Computed values

isolated slab with 6 metal-atom layers built from bulk antipolar Pbca HfO2 in the (100) orientation, clean (1×2) slab, indexed to a 10.0 Å × 5.2 Å × 5.0 Å cell by r2SCAN+rVV10 (remark: not checked against measurements) => surface stress along the cell's 5.04 Å edge (positive if tensile) -2.48 N/m, surface stress perpendicular to the cell's 5.04 Å edge (positive if tensile) 1.46 N/m, magnitude of the shear surface stress along the cell's 5.04 Å edge 0.00 N/m
a free-standing (101) film of 8 cation layers cut from polar orthorhombic (Pca21) Hf0.5Zr0.5O2, polar axis c, Hf and Zr in alternate planes, with 1 × (F⁻ added on the positive face and O replaced by F on the negative face) per 37 Å² cell by r2SCAN+rVV10 (remark: not checked against measurements) => surface stress along the cell's 5.04 Å edge (positive if tensile) 0.37 N/m, surface stress perpendicular to the cell's 5.04 Å edge (positive if tensile) 5.20 N/m, magnitude of the shear surface stress along the cell's 5.04 Å edge 0.39 N/m